Compound & Symmetry & System & Method & Result \\
\hline
intermetallic ZrPt$_2$Cu & I4/mmm & - & r²SCAN+SOC & density of electronic states g(E) within roughly 0.2 eV on either side of the Fermi level 0.387 states/eV per atom; average v$_F$ 5.512 10⁵ m/s \\
intermetallic YScCu & I4mm & - & AM05 & density of electronic states g(E) within roughly 0.2 eV on either side of the Fermi level 1.429 states/eV per atom; average v$_F$ 1.761 10⁵ m/s \\
MgZrCu & P4/nmm & on the lattice of MgZrAg & r²SCAN & density of electronic states g(E) within roughly 0.2 eV on either side of the Fermi level 0.415 states/eV per atom; free-carrier plasma energy averaged over all directions 4.236 eV; basal-plane Drude plasma energy ħω_p 4.461 eV; free-carrier plasma energy in the c direction 3.744 eV; directionally averaged resistivity–mean free path product 16.73 10⁻¹⁶ Ω m²; basal-plane resistivity scaling figure of merit (ρ$_{0λ}$) 15.49 10⁻¹⁶ Ω m² \\
rock-salt scandium monoselenide & - & - & LDA+SOC & density of electronic states g(E) within roughly 0.2 eV on either side of the Fermi level 0.639 states/eV per atom; average v$_F$ 6.290 10⁵ m/s \\
vanadium niobium nitride VNb$_2$N$_3$ & Cm & - & AM05 & density of electronic states g(E) within roughly 0.2 eV on either side of the Fermi level 0.171 states/eV per atom \\
NbO & Pm-3m & at 7.5 GPa & BEEF-vdW & density of electronic states g(E) within roughly 0.2 eV on either side of the Fermi level 0.381 states/eV per atom \\
intermetallic Zn$_3$PdAg & C2/c & - & HSE & density of electronic states g(E) within roughly 0.2 eV on either side of the Fermi level 0.237 states/eV per atom \\
Sn2Ge5C & Cmm2 & +1.6% biaxial strain in the (100) plane, other dimensions held & rSCAN & density of electronic states g(E) within roughly 0.2 eV on either side of the Fermi level 0.117 states/eV per atom \\
silver tantalum selenide AgTaSe$_3$ & Cmcm & - & GGA-PBEsol & density of electronic states g(E) within roughly 0.2 eV on either side of the Fermi level 0.095 states/eV per atom; G$_{Hill}$ 34.12 GPa; E$_{VRH}$ 90.01 GPa; Poisson's ratio ν$_H$ in the Hill approximation 0.319; polycrystalline longitudinal sound velocity 3.888 km s⁻¹; aggregate shear-wave velocity V$_S$ 2.003 km s⁻¹ \\
S$_3$Se$_2$TeTi$_3$ & R3 & under an applied pressure of 1.5 GPa & HSE06+D3(BJ) & density of electronic states g(E) within roughly 0.2 eV on either side of the Fermi level 0.153 states/eV per atom \\
SrMgAgAl2 & Imm2 & on the lattice of SrMgInAl2 & TPSS & density of electronic states g(E) within roughly 0.2 eV on either side of the Fermi level 0.534 states/eV per atom \\
iron monosilicide (FeSi) & Pm-3m & (111) plane strained biaxially by +2%, remaining dimensions unchanged & GGA-PBEsol & density of electronic states g(E) within roughly 0.2 eV on either side of the Fermi level 0.355 states/eV per atom; strain energy E$_s$ 13.99 meV/atom; mean in-plane normal stress in the tension-positive convention 10.32 GPa \\
manganese copper phosphide MnCuP$_4$ & P2/m & - & r²SCAN+rVV10 & density of electronic states g(E) within roughly 0.2 eV on either side of the Fermi level 0.339 states/eV per atom \\
zirconium niobium carbide ZrNb$_2$C$_2$ & Immm & - & HISS+SOC & density of electronic states g(E) within roughly 0.2 eV on either side of the Fermi level 0.238 states/eV per atom \\
intermetallic Hf$_2$FeRh & P4/mmm & - & PBEsol+SOC & density of electronic states g(E) within roughly 0.2 eV on either side of the Fermi level 0.644 states/eV per atom; largest on-site spin moment 0.977 μB; maximum on-site orbital magnetic moment (absolute value) 0.031 μB \\
cobalt platinum nickel silicide CoPt$_2$NiSi$_2$ & R3m & (0001) plane strained biaxially by +1.5%, remaining dimensions unchanged & HSE & density of electronic states g(E) within roughly 0.2 eV on either side of the Fermi level 0.221 states/eV per atom; strain energy E$_s$ 9.525 meV/atom; mean in-plane normal stress in the tension-positive convention 7.262 GPa \\
AlAg2 & I4/mmm & - & MS-PBEl & density of electronic states g(E) within roughly 0.2 eV on either side of the Fermi level 0.214 states/eV per atom; average v$_F$ 12.12 10⁵ m/s \\
strontium scandium ruthenium germanide SrScRu$_2$Ge$_2$ & P4mm & - & LAK & density of electronic states g(E) within roughly 0.2 eV on either side of the Fermi level 0.507 states/eV per atom \\
hafnium titanium carbide HfTiC$_2$ & Pmmn & - & rev-vdW-DF2 & density of electronic states g(E) within roughly 0.2 eV on either side of the Fermi level 0.143 states/eV per atom \\
Pd2Ga3 & P-3m1 & on the lattice of Pd2Al3 & GGA-PBEsol & density of electronic states g(E) within roughly 0.2 eV on either side of the Fermi level 0.282 states/eV per atom \\
intermetallic Nb$_2$W$_5$ & R-3m & - & HISS & density of electronic states g(E) within roughly 0.2 eV on either side of the Fermi level 0.308 states/eV per atom \\
intermetallic Ta$_4$Mn & I4/m & - & GGA-PBEsol & density of electronic states g(E) within roughly 0.2 eV on either side of the Fermi level 0.837 states/eV per atom \\
CaLaS2 & P4/mmm & - & LAK & density of electronic states g(E) within roughly 0.2 eV on either side of the Fermi level 0.316 states/eV per atom; average v$_F$ 7.364 10⁵ m/s \\
MnP-type nickel monosilicide & - & uniaxial [001] strain of -3%, laterally clamped & BEEF-vdW & density of electronic states g(E) within roughly 0.2 eV on either side of the Fermi level 0.270 states/eV per atom; strain energy E$_s$ 8.193 meV/atom; uniaxial stress (tension positive) -7.216 GPa \\